| Compound | Symmetry | System | Theory | Theoretical electronic band gap [eV] |
|---|---|---|---|---|
| Pb₂CrWO₆ | #225 | -0.8% uniaxial strain along [110] | DFT-HSE06 | 0.0 |
| L12 TiPd₃ | #221 | +2.4% biaxial strain in the (111) plane, other dimensions held | DFT (LDA) | 0.0 |
| SrTlO₃ | #221 | on the lattice of BaTlO3 | rMGGAC | 0.0 |
| BaAgTeF | #129 | on the lattice of EuAgTeF | DFT-r2SCAN | 2.2 |